Simulation summary

| crystal | case | theory | remark | ν̃_harm [1/cm] | anharmonic vibrational frequency in the Morse approximation [1/cm] | harmonic wavenumber ν̃ of the deuterated analogue (D instead of H) [1/cm] |
|---|---|---|---|---|---|---|
| SiO2(101) (α-cristobalite, 4.9 single silanols/nm²) | band of the C-H stretch of CH2 bonded to C and N (mixed with the antisymmetric C-H stretch of CH2 bonded to two C; the highest in wavenumber of 3 such; one mode per cell) at the reacting site after the step O-H* + SiMe3(NC4H8) → O-SiMe2(NC4H8)* + CH4, 1.6 nm² per periodic cell | r²SCAN+rVV10 | such values missed their lab check in r2SCAN+rVV10; the product may have lower forms | 3115 | 2980 | 2307 |